Calculated properties

| Crystal | Symmetry | Functional | Cell volume per atom [A^3/atom] |
|---|---|---|---|
| KZrO<sub>3</sub> | C2/m, monoclinic | SevenNet-0 (machine-learned potential) | 15.0 |
| Mg<sub>2</sub>Zn<sub>2</sub>Se<sub>3</sub>Te | Cm, monoclinic | MACE-MPA-0 (machine-learned potential) | 27.1 |